2×1-reconstructed Si(001) with rebonded SB steps, otherwise Cl-terminated, reaction H* + H* → H2(g) (recombinative desorption) at two neighbouring rebonded atoms at a step's foot (Si-H and Si-H), 4.73 nm² surface cell
functional: HSE06-D3(BJ)//r2SCAN+rVV10
remark: r2SCAN+rVV10 missed its lab check on barriers
activation barrier: 2.32 eV
reverse barrier (from the adsorbed products): 0.03 eV
overall barrier (largest rise from any state to a later one, desorption included): 2.37 eV